Calculated properties

1. β-Si3N4(0001) covered with NH2 (6.0 nm⁻²) and NH (6.0 nm⁻²), band of the bend of CH bonded to two C (the 6th highest in wavenumber of 9 such; one mode per cell) at the reacting site after the step N-H* + SiPh(OMe)3 → N-SiPh(OMe)2* + MeOH, supercell cross-section 1.5 nm²: DFT-PBEsol (remark: such values missed their lab check in r2SCAN+rVV10; the product may have lower forms) harmonic wavenumber 908 cm-1
2. amorphous In-Ga oxide (In:Ga = 2:1), O atom (bonded to 3 In; 3.51 Å from the defect) at an O vacancy with one H 4.4 Å away (charge +1; as H on metal; the missing O was bonded to 1 In and 2 Ga; the metals nearest to the vacant site are Ga at 2.1 Å, Ga at 2.5 Å, In at 2.7 Å, In at 3.1 Å and Ga at 3.2 Å): HSE06 on r²SCAN geometries (remark: such values missed their lab check; a learned potential made the glass) quadrupole coupling C_Q of ¹⁷O 6.37 MHz
3. beta-gallium sesquioxide in C2/m, no. 12, In_Ga-V_Ga associate, charge -1, spin 1, on the Ga site with 4 O at a mean 1.84 Å and the Ga site with 6 O at a mean 2.00 Å, about Cs symmetry, nucleus: Ga with 6 O at 1.91 to 2.09 Å, 1.98 Å from the atom with the most spin, mean of 2 alike: DFT-HSE06 (remark: the isotropic part lacks core polarization) isotropic ⁶⁹Ga hyperfine coupling a -42.4 MHz, axial ⁶⁹Ga hyperfine coupling b (A∥ = a + 2b) -0.22 MHz
4. clean hexagonal La2O3(0001) after uptake of 5.8 HF/nm², 1.20 nm^2 surface supercell: HSE06//r²SCAN+rVV10 (remark: a rebuilt layer, which a real surface needn't reach) shift of the vacuum level from the unmodified surface (against the potential deep in the slab) -1.53 eV
5. monoclinic zirconium(IV) oxide, Nb_Zr-Sc_Zr associate, charge 0, atom: O with 1 Nb at 1.88 Å, 1 Sc at 2.17 Å and 1 Zr at 2.22 Å, 1.9 Å from the defect: HSE06 ΔSCF on r²SCAN geometries (remark: such values missed their lab check) core-level O 1s binding-energy shift (relative to the same site in the perfect crystal) 0.42 eV, core-level O 1s binding-energy shift (relative to the mean over O's sites in the perfect crystal) 0.17 eV
6. amorphous InZnO_x (In/Zn = 1/2), Zn atom (bonded to 4 O at 1.92 to 2.07 Å), non-defective cell, melt-quench realization 5: r²SCAN with semicore states (remark: such values missed their lab check; a learned potential made the glass) quadrupole coupling C_Q of ⁶⁷Zn 21.9 MHz
7. HfO2 in Pca21, Sr on Hf's site, net spin 2 μB at charge +2 and 1 μB at charge +1, in a metastable form at charge +1: DFT-r2SCAN (remark: the same atoms are lower as another defect; one charge would lose its carrier to a band) mass-weighted displacement ΔQ between the charge states (+2/+1) 2.94 amu^½ Å, largest displacement of an atom between the charge states (+2/+1) 0.24 Å
8. ordered AlSb0.75As0.25 in P-43m, no. 215, W_Al center, chemically ordered alloy: DD-RSH-CAM distance from the W atom to its nearest neighbour, As (charge 0) 2.51 Å, displacement of the W atom from the lattice site (charge 0) 0.30 Å, distance from the W atom to its nearest neighbour, As (charge -1) 2.53 Å, displacement of the W atom from the lattice site (charge -1) 0.25 Å
9. amorphous GeS2, one H2O molecule, at one cell's bottleneck, centred 2.97 Å from the nearest atom of the undisturbed glass, closest contact H to S 2.76 Å: transition-state theory on r²SCAN+rVV10 (remark: not checked against measurements; a learned potential made the glass; what the saddle joins is unconfirmed; the top is approximate, as no saddle converged; uncertain by an order of magnitude or more; a real film may be far more permeable) log10 of the permeability in mol/(m s Pa) (that cell's, dilute gas, 200 °C) -12.2, log10 of the permeability in mol/(m s Pa) (that cell's, dilute gas, 400 °C) -12.4
10. (2×1) Ge(100) with H on every dimer atom, one each, plus 4.7 adsorbed HCl per nm², reaction HCl(g) → HCl(surface, split or whole), 1.28 nm^2 surface supercell: HSE06//r²SCAN+rVV10 (remark: r2SCAN+rVV10 missed its lab check on metals; a rebuilt layer, which a real surface needn't reach) mean reaction energy (from zero up to this coverage) -0.26 eV, mean reaction energy (from 3.1 per nm² up to this coverage) -0.21 eV
11. missing O atom near the interface of noncrystalline Al2O3 with the β-Ga2O3(-201) surface, interface 1, depth 1.4 Å into a-Al2O3, 3 aluminum neighbors: DFT-r2SCAN (remark: one site in one model; a lower structure may be missing; the same calculation in HSE06 missed its lab check) effective correlation energy U (charge +1) -0.53 eV
12. rhombohedral LaAlO3 in R-3c, interstitial W, with the pure elements as reservoirs: rev-vdW-DF2 with HSE06 band edges (remark: a lower state may be missing; an unsure finite-size correction; the guest may have taken a host atom's site; not checked against measurements) formation energy with Fermi level in mid gap 9.27 eV, most stable charge with Fermi level in mid gap 5 e
13. gas-phase dissociation Te(NHMe)(NEtMe) → Te(NHMe) + NEtMe: ωB97M-V//ωB97X-D3(BJ) (remark: not checked against measurements) bond dissociation energy at 0 K 1.75 eV
14. thermal ALD of ZrSi2 on Si-terminated ZrSi2(021) (axes c < a < b) from ZrBr4, then SiH3Cl, doses: 10 Pa for 2 s then 100 Pa for 10 s, with 5 s purges: a mean-field microkinetic model on rev-vdW-DF2 (worse than guessing on published processes) (remark: this model missed its lab check; some by-products' volatility is assumed; self-limited growth) net Si growth per cycle (400 °C) 0.75 atoms/nm², net Zr growth per cycle (400 °C) 0.38 atoms/nm²
15. amorphous GaZnO_x (Ga/Zn = 1/1), O atom (bonded to 2 Ga and 2 Zn; 2.97 Å from the defect) at interstitial H (charge -1; as a hydroxyl; nearest metals Zn at 2.4 Å, Zn at 2.5 Å, Ga at 2.6 Å, Ga at 2.7 Å and Zn at 2.7 Å): DFT-r2SCAN (remark: not checked against measurements; a learned potential made the glass; metals trap two of the electrons; includes a lasting rearrangement of the glass; without the cell's charged background, about 0.2 eV higher per unit of positive charge; with the core hole its sign may differ) initial-state O 1s binding-energy shift (relative to its element's mean in the defect-free film) -0.36 eV, initial-state O 1s binding-energy shift (relative to the same atom without the defect) -0.01 eV
16. pristine Rh(111), ordered monolayer of the carboxylic acid C12H25NO2 (R-COOH → RCOO* + ½ H2, R = 11-aminoundecyl), Γ = 4.6 molecules nm⁻², 2/cell: optB88-vdW on rev-vdW-DF2 geometries (remark: this kind of calculation missed its lab check; such changes were mostly too negative; noisy by about 0.05 eV) change in work function on coating -2.26 eV
17. bare GaAs(111)B surface in its (2×2) phase, neutral Se atom on As's site, periodic surface cell, 1.66 nm²: HSE06-D3(BJ)//r²SCAN+rVV10 (remark: r2SCAN+rVV10 missed its lab check; includes a rearrangement of the surface; its electronic state is in doubt) segregation energy from the fifth atomic layer to the third atomic layer (negative if favourable) -0.19 eV
18. α-quartz germanium(IV) oxide in P3121, no. 152, Be_Ge center, optimal growth conditions for doping, Be at -4.99 eV and Ge at -3.08 eV on a chemical-potential scale where the pure elements are 0: r²SCAN with HSE06 band edges (remark: not checked against measurements) formation energy with Fermi level at valence band top (charge 0) 4.79 eV, formation energy with Fermi level at valence band top (charge -2) 10.23 eV
19. pristine Ta(110), ordered monolayer of the phosphonic acid C11H25O4P (R-PO(OH)2 → RPO3H* + ½ H2, R = 11-hydroxyundecyl), Γ = 4.35 molecules nm⁻², 1/cell: r²SCAN+rVV10 on rev-vdW-DF2 geometries (remark: not checked against measurements) reaction energy per molecule (from the uncoated surface and the gas, negative if favourable) -4.20 eV, work function of the uncoated surface 5.01 eV
20. gas-phase protolysis Al(CH3CH(CH3)O)(CH3)Cl + HCl → Al(CH3CH(CH3)O)Cl2 + CH4: transition-state theory with Eckart tunneling on ωB97M-V//ωB97X-D3(BJ) (remark: this method missed its lab check on rates) log10 of the reaction probability per collision (100 °C, high-pressure limit) -6.9, log10 of the reaction probability per collision (200 °C, high-pressure limit) -6.4, log10 of the reaction probability per collision (300 °C, high-pressure limit) -6.0, log10 of the reaction probability per collision (400 °C, high-pressure limit) -5.7
21. Ta2AlC in P63/mmc, no. 194, interstitial B diffusion, at rest B takes a site of C and pushes that atom out, highest saddle for in-plane diffusion in (001), B coordinated by 3 Al and 2 Ta: DFT-r2SCAN (remark: rough, from a coarse k-mesh) relaxation volume 3.6 Å³
22. ZrN in Fm-3m, in biaxial tension in (110), equal strains in the plane, free along its normal: DFT-PBEsol (remark: past the first instability in r2SCAN) mean in-plane true stress (at 10% biaxial strain) 37.3 GPa, mean in-plane true stress (at 12% biaxial strain) 41.6 GPa, mean in-plane true stress (at 14% biaxial strain) 45.1 GPa, mean in-plane true stress (at 16% biaxial strain) 47.8 GPa, mean in-plane true stress (at 18% biaxial strain) 49.7 GPa, mean in-plane true stress (at 20% biaxial strain) 51.0 GPa
23. amorphous multicomponent oxide with In, Ga and Zn cations in a mole ratio of 3:1:2, H atom (neighbours Zn at 1.85 Å (which has 3 O), Zn at 1.88 Å (3 O), In at 2.04 Å (5 O); nearest O at 2.93 and 2.98 Å) at an O vacancy holding one H (charge +1; as H on metal; the missing O was bonded to 1 In and 2 Zn; nearest metals Zn at 1.9 Å, Zn at 2.0 Å, In at 2.1 Å, In at 3.3 Å and Ga at 3.4 Å): DFT-r2SCAN (remark: such values missed their lab check, which had only other elements; a learned potential made the glass) quadrupole coupling C_Q of ²H -0.030 MHz, field-gradient asymmetry η 0.50
24. gaseous W(OH)4Cl2: ωB97X-D3(BJ) dipole moment 2.27 D